B$_{3}$Al$_{5}$N$_{8}$ (Cm) | GGA-PBEsol (remark: doubtful) | average electron effective mass 0.76 m₀
ilmenite SnCdO$_{3}$, +3% axial strain in the [0001] direction | GLLB-SC | average electron effective mass 0.25 m₀
HfSeS (P3m1) | GGA-PBE | average electron effective mass 0.55 m₀
AlScGaInO$_{6}$ (Cm), ε$_{biax}$ = +1.2% in the (001) plane | r²SCAN | average electron effective mass 0.36 m₀
MgZnSe2 (P3m1) | mBJ | average electron effective mass 0.23 m₀
ZnSnO$_{2}$ (P4mm) | LDA | average electron effective mass 0.35 m₀
Ti$_{2}$YKO$_{6}$ (Amm2) | LAK | average electron effective mass 1.06 m₀
GeSO$_{3}$ (P2$_{1}$/m) | LDA (remark: doubtful: it relaxed to a cell whose proportions differ from the given one's by over 8%) | average electron effective mass 1.02 m₀
TiGe$_{2}$O$_{6}$ (C2) | r²SCAN | average electron effective mass 1.65 m₀
GaAl$_{2}$Sc$_{3}$N$_{6}$ (Pmm2) | vdW-DF2 | average electron effective mass 0.40 m₀
PbBi2TiO6 (Pmm2) | TPSS | average electron effective mass 0.55 m₀
In5GaAl2N8 (Cm), -2.4% biaxial strain in the (001) plane | r²SCAN | average electron effective mass 0.14 m₀
Ga$_{3}$InP$_{4}$ (R3m), +2.4% axial strain in the [1$\bar{1}$00] direction | RPBE | average electron effective mass 0.09 m₀
triclinic GaAlIn₂Te₆ (P1) | mBJ | average electron effective mass 0.27 m₀
GeSb$_{2}$Se$_{4}$ (R3m) | r²SCAN+rVV10 (remark: doubtful: the gap is so narrow that the bands may be inverted) | average electron effective mass 0.61 m₀
Mn$_{2}$SiMoO$_{7}$ (Cm) | PBEsol+U | average electron effective mass 2.16 m₀
AlY$_{2}$N$_{3}$ (Immm) | GGA-PBEsol (remark: doubtful) | average electron effective mass 0.27 m₀
GaIn$_{2}$BiO$_{6}$ (R3) | GGA-PBE | average electron effective mass 0.58 m₀
Gd$_{3}$LaO$_{6}$ (P3m1) | RPBE+U | average electron effective mass 0.94 m₀
ScInN2 (R-3m) | LDA | average electron effective mass 0.69 m₀
GaIn$_{3}$S$_{4}$, 2D slab, biaxially strained in plane by -1% | GGA-PBE | average electron effective mass 0.27 m₀
LaSi2NbO8 (I-4m2), on the lattice of YSi2NbO8 | GGA-PBEsol (remark: doubtful) | average electron effective mass 2.23 m₀
Hf$_{2}$PbBaO$_{6}$ (P4/mmm) | LDA+U (remark: doubtful) | average electron effective mass 0.83 m₀
Mg2CdZn3S6 (P3m1) | mBJ | average electron effective mass 0.34 m₀